DFT results

## amorphous SiO2 with 1.4 free OH per nm², etch step (*O)2Si(OH)2 + H2O(g) + H2O(g) → (*O)Si(OH)3 + *OH + H2O(g) (H2O breaking the Si-O back bond, with a second H2O as the proton's relay; once the site has reacted with 1 H2O), at the Si that starts bonded to O at 1.61, O at 1.63, O at 1.63 and O at 1.64 Å, whose 1.61 Å bond breaks, 1.45 nm² cell
rev-vdW-DF2//r²SCAN+rVV10 results
remark: not checked against measurements; one patch of a glass that a learned potential made; one site of one small amorphous model; the surface is metastable, as it has a lower form
E_coads (both molecules before reaction, negative when bound): -2.12 eV
ΔE_rxn with reactants and products at infinite separation: -0.45 eV
net energy change from separated reactants to separated products at the best site located: -0.71 eV
reaction energy before product desorption (relative to isolated reactants): -0.81 eV

## β-phase Si3N4(0001) with mixed surface termination, 6.0 NH2 plus 6.0 NH per nm², etch step (*N)2(*NH)SiF + HF(g) + HF(g) → (*N)2SiF2···*NH2 + HF(g) (HF adding across the Si-N back bond (to *NH), with a second HF as the proton's relay), periodic surface cell, 1.50 nm² in area
HSE06-D3(BJ)//r²SCAN+rVV10 results
remark: not checked against measurements; a proton is already shared or passed in the adsorbed state
E_coads of both molecules before reaction (negative if bound): -1.58 eV

## Ge(111), with one H on each top Ge atom, etch step (*Ge)2GeF2 + HF(g) + HF(g) → (*Ge)GeF3 + *GeH + HF(g) (HF breaking the Ge-Ge back bond, with a second HF as the proton's relay; once the site has reacted with 1 HF), 1.25 nm² cell
HSE06-D3(BJ)//r²SCAN+rVV10 with a ωB97M-V cluster correction results
remark: not checked against measurements
E_coads (both molecules before reaction, negative when bound): -0.86 eV
ΔE_rxn with reactants and products at infinite separation: -0.12 eV
reaction energy before product desorption (relative to isolated reactants): -0.40 eV
desorption energy of the gas-phase product: 0.28 eV

## α-Al2O3(1-102) covered by 4.1 terminal OH and 4.1 bridging OH groups per nm², etch step *Al + *OH + HCl(g) + H2O(g) → *Al-Cl + H2O(g) + H2O(g) (HCl turning OH into H2O, with H2O as the proton's relay), simulation box with 1.22 nm² in-plane area
rev-vdW-DF2//r²SCAN+rVV10 results
remark: not checked against measurements
E_coads (both molecules before reaction, negative when bound): -2.32 eV
net energy change from separated reactants to separated products at the best site located: -0.31 eV